Q: What does DFT (r2SCAN) give for the (100) surface of VRh [P4/mmm] (ending in Rh over V)?
A: The workfunction is 4.1 eV.